[r2SCAN meta-GGA] Ni6GeSi2 in P-62m: phonon-limited basal-plane resistivity at 300 K = 16.59 μΩ cm, phonon contribution to the c-axis resistivity at 300 K = 10.58 μΩ cm, electron-phonon coupling constant λ = 0.205, mean free path le of conduction electrons at 300 K = 12.07 nm
[r2SCAN meta-GGA] ScZnGa5 in P4/mmm, on the lattice of YZnGa5: phonon-limited basal-plane resistivity at 300 K = 27.77 μΩ cm, phonon contribution to the c-axis resistivity at 300 K = 27.95 μΩ cm, electron-phonon coupling constant λ = 0.910, mean free path le of conduction electrons at 300 K = 4.809 nm
[DFT (PBEsol)] CaGaN in P4/nmm: phonon-limited basal-plane resistivity at 300 K = 9.536 μΩ cm, phonon contribution to the c-axis resistivity at 300 K = 59.36 μΩ cm, electron-phonon coupling constant λ = 0.259, mean free path le of conduction electrons at 300 K = 18.45 nm
[DFT (PBEsol)] Ti2C in P-31m, on the lattice of W2C (remark: doubtful): phonon-limited basal-plane resistivity at 300 K = 265.0 μΩ cm, phonon contribution to the c-axis resistivity at 300 K = 242.8 μΩ cm, electron-phonon coupling constant λ = 2.396, mean free path le of conduction electrons at 300 K = 1.007 nm
[r2SCAN meta-GGA] Pd2InAl in P4/mmm: phonon-limited basal-plane resistivity at 300 K = 8.266 μΩ cm, phonon contribution to the c-axis resistivity at 300 K = 9.303 μΩ cm, electron-phonon coupling constant λ = 0.389, mean free path le of conduction electrons at 300 K = 12.52 nm
[r2SCAN meta-GGA] LaYS2 in P4/mmm: phonon-limited basal-plane resistivity at 300 K = 26.39 μΩ cm, phonon contribution to the c-axis resistivity at 300 K = 24.84 μΩ cm, electron-phonon coupling constant λ = 0.670, mean free path le of conduction electrons at 300 K = 4.408 nm
[DFT (PBEsol)] W2CuAl5 in P4/mmm (remark: doubtful): phonon-limited basal-plane resistivity at 300 K = 33.94 μΩ cm, phonon contribution to the c-axis resistivity at 300 K = 16.21 μΩ cm, electron-phonon coupling constant λ = 0.126, mean free path le of conduction electrons at 300 K = 27.05 nm
[DFT (PBEsol)] AgPt in P4/mmm, 3 + 3 superlattice: phonon-limited basal-plane resistivity at 300 K = 11.88 μΩ cm, phonon contribution to the c-axis resistivity at 300 K = 20.21 μΩ cm, electron-phonon coupling constant λ = 0.397, mean free path le of conduction electrons at 300 K = 8.825 nm